Pd4S in P-421c, (100) surface, 5.1 Å film by DFT (PBEsol) -> density of states within about 0.2 eV of the Fermi level 1.025 states/eV per atom
AlGa₅As₆ in C222 by DFT (PBE) -> hole mass (harmonic mean over directions) 0.070 m_e
zinc-blende copper(I) chloride in F4̄3m, Te substitutional on Cl, 1 of 16 replaced by PW91 -> calculated widest gap near the Fermi level 0.727 eV, calculated gap between filled and empty levels 0.000 eV [observed: undoped CuCl (F-43m): band gap = 3.3 eV]
MoW₃GeSi₇ in Pm, neutral Si vacancy (site 2 of 7), 24-atom cell, μ_i = μ_i(pure element) by DFT (PBEsol) -> defect formation energy 2.93 eV